1. an isolated pair of neutral C and Hg atoms, lowest electronic state found, relative to the separate atoms: scalar-relativistic PBE0 (remark: not checked against measurements) potential energy of interaction with the atoms 0.2 Å apart 7570.7 eV, potential energy of interaction with the atoms 0.25 Å apart 4686.4 eV, potential energy of interaction with the atoms 0.3 Å apart 3073.2 eV, potential energy of interaction with the atoms 0.35 Å apart 2077.2 eV, potential energy of interaction with the atoms 0.4 Å apart 1450.0 eV, potential energy of interaction with the atoms 0.45 Å apart 1045.0 eV